Task: estimate the RPBE result for an ordered alloy with Y on 1 of 2 Al sites in AlN in P63mc (wurtzite structure, neutral AlYN2 cell of symmetry P3m1, Y fills whole (0001) planes, in tension along [0001], other stresses relaxed) (remark: not checked against measurements; earlier instabilities weren't tested).
Answer: ideal tensile strength (first peak of the true stress) 21.7 GPa, engineering tensile strain at the peak stress 17.5 % and change in the ideal tensile strength from the pure host's -38.9 %